- monoclinic Sn2CdO3 (space group P2_1/m, monoclinic), cell parameters taken from Sn2ZnO3: vdW-DF-C09 DOS within ~0.4 eV of EF 0.169 states/eV per atom
- triclinic Sn4BiAs2 (space group P1, triclinic): LDA DOS within ~0.4 eV of EF 0.292 states/eV per atom
- MnPd5As (space group P4/mmm), -3% biaxial strain in the (001) plane: PBEsol (remark: not the ground state) DOS within ~0.4 eV of EF 0.431 states/eV per atom, highest spin moment of any atom 3.934 μ_B, E_strain 21.36 meV/atom, avg. in-plane stress (+ = tension) -7.450 GPa
- HfMn2AsP (space group P4/mmm): PBEsol DOS within ~0.4 eV of EF 0.844 states/eV per atom
- triclinic CaLa3Pt2Si2 (space group P1, triclinic): r2SCAN DOS within ~0.4 eV of EF 0.694 states/eV per atom
- hexagonal TaW2 (space group P6_3/mmc, hexagonal): r2SCAN DOS within ~0.4 eV of EF 0.734 states/eV per atom, Hill shear modulus 88.66 GPa, E_Hill 239.5 GPa, elastic constant C11 411.3 GPa, elastic constant C12 199.0 GPa, elastic constant C13 201.1 GPa
- BiSb3S3 (space group R-3m), -2% biaxial strain in the (0001) plane: r2SCAN+D3(BJ) DOS within ~0.4 eV of EF 0.088 states/eV per atom, E_strain 6.215 meV/atom, avg. in-plane stress (+ = tension) -1.833 GPa
- trigonal NaPdAu3C6N6 (space group P312, trigonal), at 12 gigapascals: r2SCAN (remark: doubtful: the average over energy may be far from the value at the Fermi level itself, and can even change the other way) DOS within ~0.4 eV of EF 0.334 states/eV per atom